Computed values

hybrid DFT (HSE06) gives rhombohedral Cd2Zn3S3Te2 (R3m) a volume of 26 Å^3/atom.

DFT-PBEsol gives trigonal Cd4STe3 (P3m1) a volume of 32 Å^3/atom.

DFT-PBEsol gives monoclinic AsSAt (P21/m) a volume of 30 Å^3/atom.

DFT-PBEsol gives Cd2ZnS3 (P3m1) a volume of 23 Å^3/atom.